Computed values

## first intermediate in the aqueous cleavage of the Si-Si bond of Si(OH)3-SiH3 (a cluster model of silicon) by F⁻ with NH4⁺, 3 further explicit waters, etchant at 1 mol/L, its parts already together, associative path; at this point: adduct
ωB97M-V/SMD//B3LYP-D4 results
WBI of the Si–Si bond to the leaving group: 0.86
IAO charge on the central Si atom: 1.56 e
intrinsic atomic orbital (IAO) charge of the departing silicon: 0.25 e
Si-F WBO (newly formed bond): 0.43